First-principles data

We ran ωB97M-V//r²SCAN+rVV10 on MoO2Br2 adsorbed on a full inhibitor layer of (dimethylamino)trimethylsilane (bound by SiMe3(NMe2) + H* → SiC3H9* + C2H7N; 2.8 per nm²), less one molecule per cell, on amorphous SiO2 with 4.1 OH per nm² (1.45 nm² cell) (remark: not checked against measurements; one patch of a glass that a learned potential made; the slab has a lower form) and found that its E_ads of the molecule (negative = bound) is -0.57 eV. We ran rev-vdW-DF2//r²SCAN+rVV10 on (cyclopentadienyl)tris(dimethylamido)hafnium adsorbed on a full inhibitor layer of 3-hexyne (bound by hexyne → C6H9* + ½ H2; 2.7 per nm²), less one molecule per cell, on bare Cu(111) (1.48 nm² cell) (remark: not checked against measurements) and found that its E_ads of the molecule (negative = bound) is -0.84 eV. When tetrakis(dimethylamido)hafnium adsorbed on a full inhibitor layer of HCOOH (bound by HCOOH → CHO2* + ½ H2; 7.4 per nm²), less one molecule per cell, on clean W(110) (1.48 nm² cell) is calculated with rev-vdW-DF2//r²SCAN+rVV10 (remark: not checked against measurements; a better pose may have been missed), the E_ads of the molecule (negative = bound) is -0.74 eV. When bis(tert-butylimido)bis(dimethylamido)molybdenum adsorbed on a full inhibitor layer of pyridine (bound by pyridine → C5H4N* + ½ H2; 4.6 per nm²) on clean Mo(110) (1.54 nm² cell) is calculated with optB88-vdW//r²SCAN+rVV10 (remark: not checked against measurements), the E_ads of the molecule (negative = bound) is -0.98 eV.